DFT results

We ran PET-OMat-S (machine-learned potential) on a neutral Te vacancy (site 2 of 2) in La6Sb2AsTe3 (space group P-1) (36-atom cell, from the pure elements) and found that its E_form is 4.07 eV.

We ran r2SCAN on an Ag_Te^{×} center (next to 5 Ag and 1 Bi) in Ag3BiTe4 (space group C2/m) (24-atom host supercell, chemical potentials taken from the elemental phases) and found that its E_form is 1.07 eV.

When a Bi_Sn^{×} center in Fe2SnBiO6 (space group R3) (40-atom host supercell, chemical potentials taken from the elemental phases) is calculated with PBEsol (remark: not the ground state), the E_form is 0.89 eV.

When a neutral Al-on-Si antisite in AgAlSiTe4 (space group I-4) (35-atom cell, from the pure elements) is calculated with WC (remark: doubtful: it includes the strain energy of another functional's geometry), the E_form is -0.43 eV.